Computed values

1. InSbTe$_3$, 2D slab, both in-plane lattice constants changed by +1.5%: DFT (PBE) (remark: doubtful) ionization potential 4.98 eV
2. ZrSSe, 2D slab: HSEsol (remark: doubtful) ionization potential 7.09 eV
3. PtPdS$_4$, 2D slab, both in-plane lattice constants changed by -1.5%: PBE0@PBE ionization potential 7.07 eV
4. Hf2ZrS2Se4, sheet, +2% biaxial strain in its plane: r2SCAN meta-GGA ionization potential 6.23 eV
5. ordered InTe$_{0.5}$Se$_{0.5}$, 2D slab, both in-plane lattice constants changed by -2%: DFT (PBE) (remark: doubtful) ionization potential 5.22 eV
6. InS, 2D slab: r2SCAN meta-GGA ionization potential 6.62 eV
7. ordered WS$_{1.5}$Se$_{0.5}$, 2D slab, uniaxial ε = +1.5% along the shortest lattice translation: DFT (PBE) (remark: doubtful) ionization potential 5.32 eV
8. GaS, sheet: DFT (PBEsol) ionization potential 6.32 eV
9. WMoO6, sheet, +0.8% biaxial strain in its plane: DFT (PBE) (remark: doubtful) ionization potential 8.17 eV
10. GaSbSe$_3$, 2D slab: HSE06@PBE (remark: doubtful) ionization potential 5.06 eV
11. GeSb$_2$SeTe$_3$, 2D slab, +3.6% in-plane uniaxial strain perpendicular to the shortest lattice vector, other dimensions fixed: DFT (PBE) (remark: doubtful) ionization potential 5.84 eV
12. CdI2, sheet, -2% biaxial strain in its plane: HSE06@PBE ionization potential 6.77 eV
13. In2GaSe2S, sheet, +1.5% uniaxial strain along a shortest lattice vector: DFT (PBEsol) ionization potential 6.03 eV
14. GaTe, sheet: PBEsol+D3(BJ) ionization potential 5.24 eV
15. GaN, 2D slab: DFT (PBEsol) ionization potential 5.41 eV
16. In$_2$GaSb$_3$S$_9$, 2D slab: HSEsol (remark: doubtful) ionization potential 5.97 eV